RPBE + transition-state theory with r2SCAN vibrations gives Al$_{3}$Zr (I4/mmm) (off-stoichiometric, +0.2 at.% Zr, Strukturbericht D0_23) (remark: the same calculation in r2SCAN missed its lab check on diffusion in compounds; a lower path may exist) a local Arrhenius slope −k$_{B}$ ∂ln D/∂(1/T) at 300 °C for net-transport, non-tracer D of Zr within the basal plane of 2.10 eV, a log10[D_Zr (cm² s⁻¹)] for net mass transport, not tracer diffusion, at 100 °C, ⊥ c of -33.0, a log10[D_Zr (cm² s⁻¹)] for net mass transport, not tracer diffusion, at 300 °C, ⊥ c of -23.1 and a log10[D_Zr (cm² s⁻¹)] for net mass transport, not tracer diffusion, at 400 °C, ⊥ c of -20.4.